{"compound": "Ga4Sb3Bi", "space_group": "Amm2, orthorhombic", "method": "PET-OMAD-S (machine-learned potential)", "bulk modulus [GPa]": 46}
{"compound": "NaCl-type ZnTe", "expt.": "ZnTe (F-43m): shear modulus 23 GPa (polycrystal, 298 K), Poisson's ratio 0.31, longitudinal speed of sound 3.8 km/s (298 K); ZnTe (zincblende, F-43m): Young's modulus 64 GPa (isotropic polycrystal average)", "method": "PET-MAD-S 1.6 (machine-learned potential)", "shear modulus (Hill average) [GPa]": 31.73, "Young's modulus (Hill average) [GPa]": 79.95, "energy relative to the zinc blende structure [meV/atom]": 335.2, "Poisson's ratio (Hill average)": 0.260, "longitudinal speed of sound in a polycrystal [km/s]": 3.791, "transverse speed of sound in a polycrystal [km/s]": 2.159}
{"compound": "RuCoNi2Si8", "space_group": "Cmmm, orthorhombic", "system": "at 12 gigapascals", "method": "PBE", "density of states within about 0.4 eV of the Fermi level [states/eV per atom]": 0.246}
{"compound": "HfZr2NbO8", "space_group": "I-4", "system": "-1% uniaxial strain along [001]", "method": "PBE", "remark": "doubtful", "density of states within about 0.4 eV of the Fermi level [states/eV per atom]": 0.328}
{"compound": "ZrTaCl6", "space_group": "Fm-3m, cubic", "method": "LDA (VWN)", "density of states within about 0.2 eV of the Fermi level [states/eV per atom]": 0.521}
{"compound": "ZrSiO4", "space_group": "F-43m, cubic", "system": "-1.5% biaxial (110) strain at constant perpendicular cell length", "method": "r2SCAN", "energy relative to the unstrained cell [meV/atom]": 7.915, "mean in-plane stress, positive in tension [GPa]": -3.717}
{"compound": "beta-cristobalite-type GeO2", "space_group": "I-42d, tetragonal", "expt.": "GeO2 (amorphous): optical gap 5.6 eV (absorption edge, fused glass)", "method": "PBE", "calculated band gap [eV]": 3.34}
{"compound": "RbSbF6", "space_group": "R-3", "method": "SevenNet-l3i5 (machine-learned potential)", "energy of formation [eV per atom]": -2.63}
{"compound": "Y2In3BN6", "space_group": "Cm", "method": "PBE", "mean distance from the Y site to its 4 nearest neighbours [Å]": 2.289}
{"compound": "ordered NiGe0.25Si0.75", "space_group": "Pm, monoclinic", "system": "ε_[010] = +1%, uniaxial", "method": "SevenNet-0 (machine-learned potential)", "volume [Å³ per atom]": 12.6}
{"compound": "HfNbO4", "space_group": "P-4m2, tetragonal", "system": "at 3 gigapascals", "method": "PBE", "volume [Å³ per atom]": 10.8}
{"compound": "AsB3O6", "space_group": "C2, monoclinic", "method": "PBEsol", "mean electron mass [electron masses]": 1.38}